First-principles data

According to r2SCAN, Sc4HfN5 in Immm has an atomic volume of 11.4 Å³ per atom.